Computed values

compound & system & functional & summed atomic spin populations Σρ_spin of the reactant 1 fragment \\
\hline
reactant complex for gas-phase abstraction from W(CH₃)₆ by atomic chlorine to give W(CH₂)(CH₃)₅ and HCl & total electron spin 1/2 & ωB97X-D3(BJ) & 0.50 \\